Simulation summary

When Y-substituted wurtzite Ga0.75Sc0.25N (16.7% cation-site substitution) (stress-free, Ga28Sc12Y8N48 SQS supercell, one configuration) is calculated with r²SCAN+rVV10, the mean Z* of N normal to the c axis is -2.89 e and the mean Born effective charge of nitrogen parallel to the c axis is -3.05 e.
When wurtzite Al0.75Sc0.25N in which Zn replaces 8.33% of the cations and O replaces 8.33% of the anions (stress-free, Al32Sc12Zn4N44O4 SQS supercell, one configuration) is calculated with r²SCAN+rVV10, the mean Z* of N normal to the c axis is -2.69 e, the mean Born effective charge of nitrogen parallel to the c axis is -2.82 e, the mean Z* of O normal to the c axis is -2.37 e and the mean Born effective charge of oxygen parallel to the c axis is -2.55 e.
When Ca/Hf co-substituted wurtzite GaN with cation-site fractions of 4.17% Ca and 4.17% Hf (stress-free, Ga44Ca2Hf2N48 SQS supercell, one configuration) is calculated with r²SCAN+rVV10, the mean Z* of N normal to the c axis is -2.67 e and the mean Born effective charge of nitrogen parallel to the c axis is -2.82 e.
When Mg/Ti co-substituted wurtzite AlN with cation-site fractions of 12.5% Mg and 12.5% Ti (stress-free, Al36Mg6Ti6N48 SQS supercell, one configuration) is calculated with r²SCAN+rVV10, the mean Z* of N normal to the c axis is -2.61 e and the mean Born effective charge of nitrogen parallel to the c axis is -2.80 e.